Calculated properties

1. (110) RuFeCoSi surface (space group F-43m), film thickness 4.0 Å: LDA surface energy 2.46 J m-2
2. ordered Sb2Se1.5S0.5Te (space group Pm): LDA (remark: doubtful: it includes the strain energy of another functional's geometry) heat of formation -0.18 eV per atom